Calculated properties

Calculations on the gas-phase dissociative electron attachment e⁻ + Te(tBu)F → TeF + tBu⁻ with ωB97M-V//ωB97X-D3(BJ) (remark: not checked against measurements) yield a thermochemical threshold energy at 0 K of 2.23 eV. With PBE0-D3(BJ)//ωB97X-D3(BJ), we obtain for the gas-phase dissociative electron attachment e⁻ + SnMeEt → SnMe⁻ + C2H5 (remark: not checked against measurements) a thermochemical threshold energy at 0 K of 1.15 eV. Calculations on the gas-phase ion-pair formation e⁻ + ScCl3(NH3) → ScCl3⁻ + NH3⁺ + e⁻ with ωB97M-V//ωB97X-D3(BJ) (remark: not checked against measurements) yield a thermochemical threshold energy at 0 K of 9.76 eV. Calculations on the gas-phase ion-pair formation e⁻ + TaCl4(NEt2) → TaCl4⁻ + NEt2⁺ (rearranged) + e⁻ with PBE0-D3(BJ)//ωB97X-D3(BJ) (remark: not checked against measurements; a ground state's spin is unsure) yield a thermochemical threshold energy at 0 K of 6.60 eV. With ωB97M-V//ωB97X-D3(BJ), we obtain for the gas-phase dissociative electron attachment e⁻ + PH2Et → PHEt + H⁻ (remark: not checked against measurements) a thermochemical threshold energy at 0 K of 2.71 eV. With r²SCAN-D4//ωB97X-D3(BJ), we obtain for the gas-phase dissociative ionization e⁻ + InMe2(NEt2) → InMe(NEt2)⁺ + CH3 + 2 e⁻ (remark: not checked against measurements) a thermochemical threshold energy at 0 K of 8.12 eV. Calculations on dissociative electron attachment to gas-phase CH2(SiCl3)2 yielding Cl⁻ and SiCl3CH2SiCl2 (parent molecule: bis(trichlorosilyl)methane) with r²SCAN-D4//ωB97X-D3(BJ) (remark: not checked against measurements) yield a thermochemical threshold energy at 0 K of 1.07 eV. Calculations on the gas-phase reaction e + SiH2(AsH3) → AsH3⁺ + SiH2 + 2e with B2GP-PLYP-D3(BJ)//ωB97X-D3(BJ) (remark: not checked against measurements) yield a thermochemical threshold energy at 0 K of 10.47 eV. With ωB97M-V//ωB97X-D3(BJ), we obtain for dissociative electron attachment to gas-phase RuO3F2 yielding F⁻ and RuO3F (remark: not checked against measurements; the double hybrid and the other functionals disagree; spin-contaminated) a thermochemical threshold energy at 0 K of -1.70 eV. Calculations on the gas-phase ion-pair formation e⁻ + OsBr3 → OsBr2⁺ + Br⁻ + e⁻ with CCSD(T)//ωB97X-D3(BJ) (remark: not checked against measurements) yield a thermochemical threshold energy at 0 K of 8.24 eV. Calculations on the gas-phase dissociative electron attachment e⁻ + SiMeF3 → SiMeF2 + F⁻ with PBE0-D3(BJ)//ωB97X-D3(BJ) (remark: not checked against measurements) yield a thermochemical threshold energy at 0 K of 3.56 eV. Calculations on the gas-phase ion-pair formation e⁻ + AsH(NMe2) → As(NMe2)⁺ + H⁻ + e⁻ with B2GP-PLYP-D3(BJ)//ωB97X-D3(BJ) (remark: not checked against measurements; spin-contaminated) yield a thermochemical threshold energy at 0 K of 9.17 eV. Calculations on the gas-phase dissociative ionization e⁻ + MoO2Cl(NMe2) → MoO2(NMe2) + Cl⁺ + 2 e⁻ with B2GP-PLYP-D3(BJ)//ωB97X-D3(BJ) (remark: not checked against measurements) yield a thermochemical threshold energy at 0 K of 17.39 eV. Calculations on the gas-phase dissociative ionization e⁻ + ZrPhCl3 → ZrCl3⁺ + Ph + 2 e⁻ with B2GP-PLYP-D3(BJ)//ωB97X-D3(BJ) (remark: not checked against measurements) yield a thermochemical threshold energy at 0 K of 11.42 eV. Calculations on the gas-phase dissociative electron attachment e⁻ + Nb(NtBu)Cl2 → Nb(NtBu)Cl⁻ + Cl with r²SCAN-D4//ωB97X-D3(BJ) (remark: not checked against measurements; a ground state's spin is unsure) yield a thermochemical threshold energy at 0 K of 3.56 eV. With ωB97M-V//ωB97X-D3(BJ), we obtain for electron-impact polar dissociation of BiI gas to I⁻ + Bi⁺ (remark: not checked against measurements; an atom's spin-orbit lowering may be too small) a thermochemical threshold energy at 0 K of 6.36 eV. Calculations on the gas-phase dissociative ionization e⁻ + InH2(iPr) → InH(iPr) + H⁺ + 2 e⁻ with ωB97M-V//ωB97X-D3(BJ) (remark: not checked against measurements) yield a thermochemical threshold energy at 0 K of 16.45 eV. With ωB97M-V//ωB97X-D3(BJ), we obtain for the gas-phase dissociative electron attachment e⁻ + Mo(OMe)4 → Mo(OMe)3 + OCH3⁻ (remark: not checked against measurements; a ground state's spin is unsure) a thermochemical threshold energy at 0 K of 1.68 eV. With B2GP-PLYP-D3(BJ)//ωB97X-D3(BJ), we obtain for dissociative electron attachment to gas-phase RuO2H yielding H⁻ and RuO2 (remark: not checked against measurements) a thermochemical threshold energy at 0 K of 2.13 eV. With CCSD(T)//ωB97X-D3(BJ), we obtain for gas-phase negative ion formation via e⁻ + MoBr(CO) → Mo(CO)⁻ + Br (remark: not checked against measurements; a ground state's spin is unsure) a thermochemical threshold energy at 0 K of 3.20 eV. Calculations on the gas-phase dissociative ionization e⁻ + AsCl2(OtBu) → AsCl2⁺ + OtBu + 2 e⁻ with ωB97M-V//ωB97X-D3(BJ) (remark: not checked against measurements) yield a thermochemical threshold energy at 0 K of 11.72 eV. With CCSD(T)//ωB97X-D3(BJ), we obtain for dissociative electron attachment to gas-phase PO(OH) yielding O⁻ and P(OH) (remark: not checked against measurements) a thermochemical threshold energy at 0 K of 5.69 eV. With r²SCAN-D4//ωB97X-D3(BJ), we obtain for the gas-phase dissociative ionization e⁻ + SiMe2(iBu) → SiMe2⁺ + iBu + 2 e⁻ (remark: not checked against measurements) a thermochemical threshold energy at 0 K of 10.14 eV. Calculations on dissociative electron attachment to gas-phase LaH2(NH2) yielding H⁻ and LaH(NH2) with ωB97M-V//ωB97X-D3(BJ) (remark: not checked against measurements) yield a thermochemical threshold energy at 0 K of 2.28 eV. Calculations on the gas-phase dissociative electron attachment e⁻ + SiH(OMe)3 → Si(OMe)3 + H⁻ with ωB97M-V//ωB97X-D3(BJ) (remark: not checked against measurements) yield a thermochemical threshold energy at 0 K of 3.41 eV. With r²SCAN-D4//ωB97X-D3(BJ), we obtain for the gas-phase ion-pair formation e⁻ + iPrCpH → C7H9⁺ (SMILES C[CH]C1=CC=CC1) + CH3⁻ + e⁻ (parent molecule: 1-isopropylcyclopentadiene) (remark: not checked against measurements) a thermochemical threshold energy at 0 K of 9.14 eV. Calculations on electron-impact ion-pair formation from gas-phase CH2Br2 giving CH2Br⁺ and Br⁻ with r²SCAN-D4//ωB97X-D3(BJ) (remark: not checked against measurements) yield a thermochemical threshold energy at 0 K of 8.08 eV. Calculations on the gas-phase dissociative ionization e⁻ + SiBr(NMe2)3 → Si(NMe2)3 + Br⁺ + 2 e⁻ with r²SCAN-D4//ωB97X-D3(BJ) (remark: not checked against measurements) yield a thermochemical threshold energy at 0 K of 16.06 eV. Calculations on the gas-phase ion-pair formation e⁻ + BH2(OtBu) → BH(OtBu)⁺ + H⁻ + e⁻ with r²SCAN-D4//ωB97X-D3(BJ) (remark: not checked against measurements) yield a thermochemical threshold energy at 0 K of 9.40 eV. Calculations on the gas-phase dissociative electron attachment e⁻ + SiF3(OMe) → SiF3 + OCH3⁻ with PBE0-D3(BJ)//ωB97X-D3(BJ) (remark: not checked against measurements) yield a thermochemical threshold energy at 0 K of 3.71 eV. With PBE0-D3(BJ)//ωB97X-D3(BJ), we obtain for the gas-phase electron-impact dissociative ionization e + AlH2(OSiH3) → AlH(OSiH3)⁺ + H + 2e (remark: not checked against measurements) a thermochemical threshold energy at 0 K of 10.47 eV. With CCSD(T)//ωB97X-D3(BJ), we obtain for the gas-phase dissociative electron attachment e⁻ + SnCl(NH2) → Sn(NH2)⁻ + Cl (remark: not checked against measurements) a thermochemical threshold energy at 0 K of 3.48 eV.